DFT results

Within HISS, H interstitial defect in the vicinity of the orthorhombic HfO₂(100)/a-SiO₂ interface (amorphous SiO₂ layer, 0.7 Å away from interface 1, bonded to 1 oxygen when the charge is +1 and to 1 silicon when it is -1) (remark: one site in one model; a metastable level in HSE06; the same calculation in HSE06 missed its lab check) is found to have a transition level above valence band of orthorhombic HfO2 (0/-1) of 1.60 eV.